Computed values

COOH(ads) → COH(ads) + O(ads) on the Ru(0001) surface was studied in rev-vdW-DF2 (remark: this method missed its lab check), where its activation barrier from the adsorbed reactant equals 1.15 eV.
the reaction SiH3SiH2SiH2* → SiH2SiH2* + SiH3* on Ni/Si-terminated NiSi(111) was studied in rev-vdW-DF2 (remark: this method missed its lab check), where its activation barrier from the adsorbed reactant equals 0.53 eV.
the breakup of surface-bound SiI$_3$CH$_3$ into surface-bound SiI$_2$CH$_3$ and I fragments on (021)-oriented, Si-terminated C49 TiSi$_2$ (crystal axes chosen so that a < c < b) was studied in rev-vdW-DF2 (remark: this method missed its lab check), where its activation barrier from the adsorbed reactant equals 0.04 eV and its energy of the transition state relative to the gas-phase reactant equals -0.55 eV.
the elementary step Rh(CH$_2$CHCH$_2$)$_3$* → Rh(CH$_2$CHCH$_2$)$_2$(CH$_2$CHCH)* + H* on H-covered Rh(111) with 5.1 preadsorbed H atoms per nm² (1.57 nm² cell) was studied in rev-vdW-DF2 (remark: this method missed its lab check on clean surfaces' barriers), where its activation barrier from the adsorbed reactant equals 0.58 eV and its energy of the transition state less that on the clean surface, both relative to the gas equals -0.01 eV.
Within optB88-vdW//rev-vdW-DF2, the reaction CH3CCCCH* → CH2CCCCH* + H* on Mo(110) (remark: the same calculation in rev-vdW-DF2 missed its lab check) is found to have an activation barrier from the adsorbed reactant of 0.69 eV and an energy of the transition state relative to the gas-phase reactant of -4.65 eV.
Within r²SCAN+rVV10//rev-vdW-DF2, bond scission in CH$_2$CC* to give CH$_2$* and C2* on the N-terminated ε-TaN(10$\bar{1}$1) slab (remark: the same calculation in rev-vdW-DF2 missed its lab check) is found to have an activation barrier from the adsorbed reactant of 1.41 eV.
Within rev-vdW-DF2, the reaction AlH(CH3)2I* → Al(CH3)2I* + H* on Al-terminated γ-TiAl(110) (remark: this method missed its lab check; an adsorbate has partly split; a reactant or product has no intact minimum) is found to have an activation barrier from the adsorbed reactant of 0.01 eV.
the transfer of one N(CH$_3$)$_2$ group from adsorbed Ta(N(CH$_3$)$_2$)4 to the Si-terminated TaSi$_2$(10$\bar{1}$2) surface to leave adsorbed Ta(N(CH$_3$)$_2$)3 was studied in rev-vdW-DF2 (remark: this method missed its lab check), where its activation barrier from the adsorbed reactant equals 0.54 eV.
Within r²SCAN+rVV10//rev-vdW-DF2, MoO$_2$(NH$_3$)Br$_2$* → MoO$_2$(NH$_2$)Br$_2$* + H* on the Mo/N-terminated β-Mo$_2$N(001) surface (remark: the same calculation in rev-vdW-DF2 missed its lab check; a much lower path may exist) is found to have an activation barrier from the adsorbed reactant of 2.14 eV.
the reaction SiH2SiH2* → 2 SiH2* on Si-terminated hexagonal MoSi2(10-11) was studied in rev-vdW-DF2 (remark: this method missed its lab check; the saddle has no imaginary mode on a rigid slab), where its activation barrier from the adsorbed reactant equals 0.50 eV.
Within optB88-vdW//rev-vdW-DF2, the reaction SiOCH(CH2N(CH3)2)(CH3)* → dmap* + Si* on Cu(111) (dmap: 1-dimethylamino-2-propoxide) (remark: the same calculation in rev-vdW-DF2 missed its lab check) is found to have an activation barrier from the adsorbed reactant of 1.13 eV.
Within RPBE//rev-vdW-DF2, the reaction TiCl* → Ti* + Cl* on Al-terminated Al3Ti(110) is found to have an activation barrier from the adsorbed reactant of 1.11 eV.